Task: estimate the r2SCAN ΔSCF result for amorphous InGaZnO4 with a low mass density of 5.53 g cm⁻³ (no defects, quench #6) (remark: such values missed their lab check; a learned potential made the glass).
Answer: shift in mean XPS binding energy difference (O 1s − In 3d), referenced to crystalline In2O3 0.25 eV, change in the average O 1s − Ga 2p binding energy difference relative to crystalline β-Ga2O3 -0.17 eV and shift in mean XPS binding energy difference (O 1s − Zn 2p), referenced to crystalline ZnO -0.12 eV